Calculations on BaVS3 in Cc with r²SCAN yield a TMF of 142 K and a paramagnetic Curie temperature θp of 142 K.
Calculations on monoclinic MgBr2·9H2O in C2/c, #15 with r2SCAN+rVV10 yield an electron effective mass mn* (density of states) of 0.44 m_e, a 300 K effective density of conduction-band states NC of 7.3e+18 cm⁻³, an energy offset of the second conduction band from the first of 0.53 eV, a hole effective mass mp* of 42 m_e, a valence-band density-of-states effective mass of 20 m_e and a VB effective density of states at 300 K of 2.2e+21 cm⁻³.
With r2SCAN+rVV10, we obtain for tetragonal Cs2Ca2BiSb in P4mm, #99 an average volume per atom of 43 Å³/atom.
With HSE06, we obtain for orthorhombic NaCoPaO4 in Imma, #74 a largest sphere-integrated Co moment magnitude of 2.64 μ_B.
With r²SCAN, we obtain for tetragonal Fe4Pd5Cu in P4/mmm, #123 an average interband ε₂ between 800 and 2500 nm of 25.
Calculations on orthorhombic CoPt5 in Cmmm, #65 with r²SCAN yield a resistivity × MFP, worst axis of 9.61 ×10⁻¹⁶ Ω m² and a spin polarisation of the current of -3 %.
With r²SCAN, we obtain for tetragonal Sr2CrPt3As4 in P-4m2, #115 a Pt–As nearest-neighbor distance of 2.52 Å, a Cr–As nearest-neighbor distance of 2.62 Å and a Sr–As nearest-neighbor distance of 3.34 Å.
Calculations on rhombohedral RbCd4As2P in R-3m, #166 with r2SCAN+rVV10 yield a 4p orbital population per As atom (occupied states) of 4.6, a centroid of the occupied As 4p PDOS (EF = 0) of -2.22 eV, a 3p orbital population per P atom (occupied states) of 4.7 and a centroid of the occupied P 3p PDOS (EF = 0) of -2.97 eV.
With r²SCAN, we obtain for Y7Rh2Pd2 in Imm2 an Y–Rh nearest-neighbor distance of 2.83 Å and an Y–Pd nearest-neighbor distance of 2.87 Å.
Calculations on Ca3Zr2SnN6 in C2/m with r²SCAN yield an electron effective mass mn* (density of states) of 0.71 m_e, a 300 K effective density of conduction-band states NC of 1.5e+19 cm⁻³, an energy offset of the second conduction band from the first of 1.04 eV, a hole effective mass mp* of 0.93 m_e, a valence-band density-of-states effective mass of 1.3 m_e and a VB effective density of states at 300 K of 3.8e+19 cm⁻³.
Calculations on KCu2SnF8 in P-1 with r2SCAN+U yield a 5p orbital population per Sn atom (occupied states) of 0.6, a centroid of the occupied Sn 5p PDOS (EF = 0) of -7.60 eV, a 2p orbital population per F atom (occupied states) of 5.7 and a centroid of the occupied F 2p PDOS (EF = 0) of -5.81 eV.
Calculations on SrMoON2 in P21/c with r²SCAN yield an electron effective mass of 0.90 m_e.